DFT results

trigonal Sc2InAl3N6 (P-3m1), ε_biax = +0.8% in the (0001) plane by WC -> calculated E_gap 1.1 eV